Computed values

ωB97M-V//r2SCAN+rVV10 gives the reaction CH3* + H* → CH4(g) (recombinative desorption) at two bonded surface atoms (In-CH3 and P-H) on otherwise clean (110)-oriented InP surface (1.47 nm² surface cell) (remark: not checked against measurements) a ΔE_rxn (separated products) of -0.01 eV, a reaction energy with products still adsorbed of -0.26 eV and a desorption energy of the gaseous product of 0.25 eV.
DFT-PBEsol gives TiO2:Bi,Ta (rutile, 1 Bi_Ti + 1 Ta_Ti in 16 f.u.) (most stable configuration found, fully relaxed cell, P1 symmetry, parent rutile axes a ≤ b, monodomain response at 0 K and fixed strain) (remark: the same calculation in r2SCAN+rVV10 missed its lab check; the rutile cell can't hold a distortion that may lower it; functionals disagree on how polar it is; seems to include a switch that may be irreversible; the cell is polar, so this may be a frozen ferroelectric's response; undoped rutile TiO2 comes out much too soft) a dielectric constant along c between fields of ±1 MV/cm of 405, a change in c-axis polarization on applying 1 MV/cm along c with the stiffer polarity of 27.32 μC cm⁻², an energy storage density at 1 MV/cm in the stiffer direction along the c axis of 10.17 J/cm³, a field-induced polarisation along c at 1 MV/cm, softer sense of 44.21 μC cm⁻² and an electrostatic energy density stored under a field of 1 MV/cm applied in the softer sense of the c axis of 10.25 J/cm³.